| Compound | Symmetry | Case | Functional | Remark | Result |
|---|---|---|---|---|---|
| tetragonal Mg₃Sr₄ | No. 139 | - | r²SCAN | - | DOS near EF (about ±0.2 eV) 0.870 states/eV per atom |
| monoclinic TaTe₄ | No. 15 | rhodium at the tantalum position, 1 in 6 | HSE06 | doubtful: it includes the strain energy of another functional's geometry | substitution energy 1.9 eV |
| InSiTe₃ | - | neutral indium vacancy in a sheet, 30-atom cell | LDA | doubtful | work function φ 5.6 eV |
| (10-11)-oriented rhombohedral Co₄Rh surface | No. 166 | 4.4 Å film | r²SCAN | - | work function φ 4.6 eV |
| SnSiO3 | R-3 | neutral Sn interstitial, 30-atom cell | DD-RSH-CAM | - | calculated ε(lowest unoccupied) − ε(highest occupied) 1.695 eV |
| (100)-oriented tetragonal ordered Mg₀.₂Cd₀.₄Hg₀.₄Se surface | No. 119 | 8.6 Å film | r²SCAN | - | E_vac − E_CBM 4.5 eV |
| (100)-oriented orthorhombic GeO₂ surface | No. 62 | 7.2 Å film | HSE06 | - | specific surface energy 1.4 J/m^2 |
| tetragonal Nb₄Mo₃TaHf₄ | No. 107 | - | r²SCAN | - | DOS near EF (about ±0.4 eV) 1.184 states/eV per atom; mixing energy relative to HfTaNb and HfMoNb in the P4/nmm structure 10.38 meV/atom |
| Al2VO5 | Cmcm | (001) surface, 14.3 Å film | HSE06 | doubtful | calculated energy gap 1.8 eV |
| cubic AlRh₇ | No. 225 | neutral rhodium vacancy (next to 12 Rh), 32-atom cell, Al-rich | PBEsol | doubtful | formation energy E_f 2.2 eV |
| monoclinic InSbTe₄ | No. 12 | - | PET-OMAD-S (machine-learned potential) | - | Voigt–Reuss–Hill shear modulus 12.39 GPa; modulus of elasticity (Hill average) 34.34 GPa; Poisson's ratio (Hill) 0.386; speed of sound (longitudinal, polycrystalline) 3.106 km s⁻¹; polycrystalline shear wave velocity 1.339 km s⁻¹; Debye temperature ΘD from the average sound velocity 145.1 K |
| tetragonal ordered Ba₀.₅Ca₀.₅Au | No. 123 | - | PBEsol | - | DOS near EF (about ±0.4 eV) 0.643 states/eV per atom |
| tetragonal Pd₉Ti₂Ge | No. 123 | zinc at the palladium position (site 3 of 4), 1 in 36 | r²SCAN | - | DOS near EF (about ±0.4 eV) 0.458 states/eV per atom |
| Zr₂ScMg | - | thin film exposing the (110) face, about 9 Å thick | HISS+SOC | - | work function φ 3.5 eV |
| tetragonal Ga₂Ru₄ScHf₅ | No. 139 | - | r²SCAN | - | polycrystalline shear wave velocity 2.483 km s⁻¹; Debye temperature ΘD from the average sound velocity 319.9 K |
| Mg7Ga4 | P-6m2 | Si substituting for Ga (11-fold site), 1 in 12 | r²SCAN | - | DOS near EF (about ±0.4 eV) 0.277 states/eV per atom |
| Cu₂Mg₂Ca | - | thin film exposing the (010) face, about 9 Å thick (on the ordered crystal's own axes) | HLE17 | doubtful | DOS near EF (about ±0.2 eV) 0.547 states/eV per atom |
| delta-SnAu | - | zinc at the gold position, 1 in 16 | PBEsol | - | substitution energy 0.3 eV |
| Ga2Al2N3P | R3m | (11-20) surface, 6.5 Å film | PBEsol | - | specific surface energy 1.1 J/m^2 |
| (11-20)-oriented trigonal K₂FrH₃ surface | No. 164 | 8.3 Å film | HSE06 | - | E_vac − E_CBM 0.8 eV |
| Hf2TaSSe5 | P3m1 | neutral Se vacancy (site 5 of 5), 36-atom cell | HSE06+D3(BJ) | - | DOS near EF (about ±0.4 eV) 0.278 states/eV per atom |
| (010)-oriented rhombohedral ordered CdSe₀.₆Te₀.₄ surface | No. 160 | 8.8 Å film | HSE06 | - | IP 6.0 eV |
| monoclinic Al₂PdPt₈ | No. 12 | - | PET-OMat-S (machine-learned potential) | - | B0 210 GPa |
| monoclinic ordered In₀.₆₂₅Ga₀.₃₇₅Te₀.₁₂₅Se₀.₈₇₅ | No. 6 | - | r2SCAN+D3(BJ) | - | lattice constant a 6.877 angstrom; b-axis length 3.951 angstrom; c-axis lattice parameter 16.80 angstrom; conventional unit cell angle β 90.41 deg |
| cubic GaIrTiMg | No. 216 | - | PBEsol | - | cell volume per atom 15 A^3/atom |
| orthorhombic Ga₂Pd₈Ge | No. 71 | neutral palladium vacancy (next to 2 Ga, 2 Ge and 7 Pd), 33-atom cell | PBEsol | - | DOS near EF (about ±0.4 eV) 0.425 states/eV per atom |
| hexagonal Hf₄C₃S | No. 194 | neutral carbon-on-sulfur antisite, 48-atom cell | PBEsol | - | DOS near EF (about ±0.4 eV) 0.191 states/eV per atom |
| Zr3Ti3GeSi2 | P-62m | (10-10) surface, 18.2 Å film | WC | - | work function φ 3.1 eV |
| Fr2NaTlCl6 | Fm-3m | Br substituting for Cl, 16.7% Br | HSEsol | - | calculated largest energy gap near the Fermi level 2.707 eV; calculated ε(lowest unoccupied) − ε(highest occupied) 2.707 eV |
| La2PtNi4Sb3 | C222 | - | SOGGA | - | DOS near EF (about ±0.4 eV) 0.771 states/eV per atom |
| tetragonal Pd₅Ti₃ | No. 123 | lithium at the titanium position (next to 9 Pd and 5 Ti), 1 in 12 | r²SCAN | - | substitution energy 0.6 eV |
| Ba3Pd2Cu2 | C2/m | (010) surface, 10.9 Å film | HSE06 | - | calculated energy gap 0.0 eV |